Computed values

As-doped 2H-WSe$_2$ (P63/mmc, 6.25% of Se sites substituted, 2.0×10²¹ cm⁻³), layered crystal in bulk form, neutral dopant superlattice, r2SCAN+rVV10 cell parameters of the undoped host, SOC excluded / r²SCAN on r²SCAN+rVV10 geometries (remark: the same calculation in HSE06 missed its lab check) / calculated change in E$_g$ on adding as many holes to the undoped host in jellium: 0.015 eV
monoclinic β-Ga$_2$O$_3$ (C2/m) with 4.17% of the Ga atoms replaced by Ta (1.6×10²¹ cm⁻³), ordered array of neutral impurities, 6 nearest-neighbor O, pure host's r2SCAN lattice, spin-orbit coupling neglected / LAK on r²SCAN geometries (remark: the same calculation in HSE06 missed its lab check) / calculated bandgap shift of the undoped host with the same number of added electrons and a uniform compensating background: -0.009 eV / blue shift of the absorption edge of the undoped host at the same electron concentration in jellium: 1.345 eV / electron optical effective mass (undoped host, same electron concentration, jellium background): 0.482 mₑ / unscreened plasma energy E$_p$ of the undoped host with an equal conduction-electron density on a uniform positive background: 2.13 eV